Calculated properties

DFT-PBEsol gives the (100) surface of Ti2SiGe (C2/m) (8.7 Å film) an avg. NN distance r$_{NN}$ of 2.609 Å, a film thickness (nucleus to nucleus) of 6.701 Å and a minimum interatomic distance of 2.594 Å.

DFT-PBE gives the (10-10) surface of TaTiB2 (R-3m) (3.7 Å film) an avg. NN distance r$_{NN}$ of 2.005 Å, a film thickness (nucleus to nucleus) of 2.224 Å and a minimum interatomic distance of 1.802 Å.

DFT-r2SCAN predicts that trigonal In$_2$AsP(11$\bar{2}$0) surface (#156) (4.2 Å thick film) has an avg. NN distance r$_{NN}$ of 2.515 Å, a film thickness (nucleus to nucleus) of 2.756 Å and a minimum interatomic distance of 2.486 Å.

DFT-PBEsol predicts that tetragonal MnRbTe$_2$(100) surface (#119) (8.6 Å thick film) has an avg. NN distance r$_{NN}$ of 2.862 Å, a film thickness (nucleus to nucleus) of 7.353 Å and a minimum interatomic distance of 2.482 Å.